Relaxed structures from a DFT study of the gas-phase protolysis Hf(N(CH3)2)3Cp + HCOOH → Hf(N(CH3)2)2(HCOO)Cp + HN(CH3)2

They can include metastable forms and fragments. Learned potentials proposed many of the starting structures.

A free molecule (10 C, 18 H, 1 Hf, 2 N and 2 O atoms, singlet), relaxed in ωB97X-D3(BJ):
33
pbc="F F F"
Hf 0.481 -0.162 0.149
C -0.661 1.951 1.673
H -1.71 2.304 1.714
H -0.026 2.681 2.208
H -0.627 1.009 2.251
N -0.217 1.743 0.301
C -0.292 2.964 -0.463
H 0.043 2.808 -1.497
H 0.337 3.763 -0.021
H -1.329 3.354 -0.503
C -2.625 -0.556 0.347
H -3.265 -0.822 1.212
H -3.145 -0.919 -0.563
H -2.569 0.54 0.283
N -1.299 -1.131 0.471
C -1.368 -2.581 0.506
H -0.365 -3.025 0.588
H -1.955 -2.939 1.374
H -1.852 -2.99 -0.406
C 1.701 -1.576 -1.517
H 1.942 -2.595 -1.216
C 2.522 -0.433 -1.312
H 3.505 -0.426 -0.841
C 1.829 0.696 -1.806
H 2.184 1.726 -1.776
C 0.572 0.257 -2.299
H -0.206 0.884 -2.734
C 0.502 -1.152 -2.135
H -0.341 -1.787 -2.407
O 1.469 -1.803 1.493
C 2.079 -0.91 2.132
H 2.751 -1.185 2.969
O 1.933 0.31 1.825

The products' complex (12 C, 25 H, 1 Hf, 3 N and 2 O atoms, singlet), relaxed in ωB97X-D3(BJ):
43
pbc="F F F"
Hf 0.01 0.424 -0.089
C 0.686 -2.002 2.208
H 0.524 -1.388 3.104
H -0.288 -2.281 1.791
H 1.237 -2.91 2.512
N 1.435 -1.224 1.211
C 2.759 -0.857 1.733
H 3.371 -0.406 0.944
H 3.292 -1.733 2.142
H 2.645 -0.114 2.535
C 0.003 2.588 -2.331
H 0.411 3.169 -1.49
H 0.825 2.492 -3.073
H -0.792 3.195 -2.812
N -0.487 1.299 -1.9
C -0.996 0.548 -3.029
H -0.202 0.31 -3.769
H -1.44 -0.4 -2.695
H -1.782 1.115 -3.569
C -2.452 -1.658 0.147
H -2.436 -2.569 0.784
H -3.138 -1.88 -0.696
H -2.91 -0.854 0.735
N -1.13 -1.308 -0.329
C -0.61 -2.432 -1.094
H -1.309 -2.729 -1.901
H -0.47 -3.332 -0.456
H 0.349 -2.196 -1.572
C -1.938 1.477 1.131
H -2.933 1.283 0.734
C -1.104 2.554 0.751
H -1.347 3.306 0.004
C 0.107 2.448 1.468
H 0.974 3.1 1.368
C 0.019 1.308 2.307
H 0.79 0.966 2.995
C -1.248 0.709 2.103
H -1.623 -0.186 2.595
O 2.073 1.349 -0.38
C 2.431 0.497 -1.244
H 3.372 0.663 -1.808
O 1.739 -0.524 -1.466
H 1.581 -1.819 0.4
